reaction MoHCp(CO)* → MoCp(CO)* + H* on Mo(110) / harmonic transition-state theory on rev-vdW-DF2 (remark: this method missed its lab check on barriers; close to its periodic image, so may depend on the cell's size) / log10 of the backward rate constant in s⁻¹ (300 °C, per site at unit coverages): 10.4